DFT results

We ran r²SCAN+rVV10 on wurtzite-structure AlN containing 37.5 at.% magnesium and 12.5 at.% tungsten relative to total cations (stress-free, one quasi-random Al24Mg18W6N48 cell) and found that its Q$_{Bader}$(Al), mean is 2.49 e, its Q$_{Bader}$(Mg), mean is 1.69 e, its Q$_{Bader}$(W), mean is 2.48 e and its Q$_{Bader}$(N), mean is -2.19 e. When zb-Al$_{0.75}$Sc$_{0.25}$N:Zn,Si with Zn on 2.08% and Si on 2.08% of cation sites (stress-free, one quasi-random Al34Sc12SiZnN48 cell) is calculated with r²SCAN+rVV10, the Q$_{Bader}$(Al), mean is 2.48 e, the Q$_{Bader}$(Sc), mean is 1.86 e, the Q$_{Bader}$(Zn), mean is 1.04 e, the Q$_{Bader}$(Si), mean is 3.12 e and the Q$_{Bader}$(N), mean is -2.31 e. When wurtzite Al0.75Sc0.25N with Mg on 4.17% of the cation sites and Si on 4.17% of the cation sites (stress-free, one quasi-random Al32Sc12Si2Mg2N48 cell) is calculated with r²SCAN+rVV10, the Q$_{Bader}$(Al), mean is 2.50 e, the Q$_{Bader}$(Si), mean is 3.14 e, the Q$_{Bader}$(Sc), mean is 1.88 e, the Q$_{Bader}$(Mg), mean is 1.69 e and the Q$_{Bader}$(N), mean is -2.34 e. We ran r²SCAN+rVV10 on B-doped wurtzite Al$_{0.67}$Sc$_{0.33}$N with B on 8.33% of cation sites ((0001) film at -2% biaxial strain, one quasi-random Al28Sc16B4N48 cell) and found that its Q$_{Bader}$(Al), mean is 2.50 e, its Q$_{Bader}$(Sc), mean is 1.88 e, its Q$_{Bader}$(B), mean is 2.25 e and its Q$_{Bader}$(N), mean is -2.27 e. When wurtzite Al0.67Sc0.33N with Y on 16.7% of the cation sites ((0001) film at -3% biaxial strain, one quasi-random Al24Sc16Y8N48 cell) is calculated with r²SCAN+rVV10, the Q$_{Bader}$(Al), mean is 2.49 e, the Q$_{Bader}$(Sc), mean is 1.87 e, the Q$_{Bader}$(Y), mean is 1.95 e and the Q$_{Bader}$(N), mean is -2.19 e. We ran r²SCAN+rVV10 on Al$_{0.67}$Sc$_{0.33}$N, layered hexagonal, buckling suppressed by constraint, Lu dopant on 2.08% of cation sites (stress-free, one quasi-random Al31Sc16LuN48 cell) and found that its Q$_{Bader}$(Al), mean is 2.51 e, its Q$_{Bader}$(Sc), mean is 1.88 e, its Q$_{Bader}$(Lu), mean is 1.90 e and its Q$_{Bader}$(N), mean is -2.29 e. When monoclinic (P21/c) Hf0.5Zr0.5O2 with Al on 6.25% of the cation sites, Sc on 6.25% of the cation sites and compensating vacancies on 3.12% of the O sites (stress-free, one quasi-random Hf14Zr14Al2Sc2O62 cell) is calculated with r²SCAN+rVV10, the Q$_{Bader}$(Al), mean is 2.59 e, the Q$_{Bader}$(Hf), mean is 2.71 e, the Q$_{Bader}$(Zr), mean is 2.68 e, the Q$_{Bader}$(Sc), mean is 2.10 e and the Q$_{Bader}$(O), mean is -1.37 e. We ran r²SCAN+rVV10 on layered hexagonal (held flat) Al0.75Sc0.25N with La on 16.7% of the cation sites (clamped to the wurtzite phase's (0001) plane at +2% biaxial strain, one quasi-random Al28Sc12La8N48 cell) and found that its Q$_{Bader}$(Al), mean is 2.48 e, its Q$_{Bader}$(La), mean is 1.78 e, its Q$_{Bader}$(Sc), mean is 1.86 e and its Q$_{Bader}$(N), mean is -2.21 e. When Sc-doped wurtzite AlN with Sc on 41.7% of cation sites ((0001) film at +1% biaxial strain, one quasi-random Al28Sc20N48 cell) is calculated with r²SCAN+rVV10, the Q$_{Bader}$(Al), mean is 2.49 e, the Q$_{Bader}$(Sc), mean is 1.88 e and the Q$_{Bader}$(N), mean is -2.24 e. When layered hexagonal Al$_{0.75}$Sc$_{0.25}$N, held flat, with Hf substituted on 18.8% of cation sites and 6.25% of cation sites left vacant for charge compensation (stress-free, one quasi-random Al24Sc12Hf9N48 cell) is calculated with r²SCAN+rVV10, the Q$_{Bader}$(Al), mean is 2.51 e, the Q$_{Bader}$(Hf), mean is 2.35 e, the Q$_{Bader}$(Sc), mean is 1.89 e and the Q$_{Bader}$(N), mean is -2.17 e. We ran r²SCAN+rVV10 on layered hexagonal (held flat) Al0.75Sc0.25N with Ca on 4.17% of the cation sites and Zr on 4.17% of the cation sites (stress-free, one quasi-random Al32Sc12Zr2Ca2N48 cell) and found that its Q$_{Bader}$(Al), mean is 2.51 e, its Q$_{Bader}$(Zr), mean is 2.31 e, its Q$_{Bader}$(Sc), mean is 1.88 e, its Q$_{Bader}$(Ca), mean is 1.39 e and its Q$_{Bader}$(N), mean is -2.30 e. We ran r²SCAN+rVV10 on Sc-doped wurtzite AlN with Sc on 27.1% of cation sites ((0001) film at 0% biaxial strain, one quasi-random Al35Sc13N48 cell) and found that its Q$_{Bader}$(Al), mean is 2.50 e, its Q$_{Bader}$(Sc), mean is 1.88 e and its Q$_{Bader}$(N), mean is -2.33 e.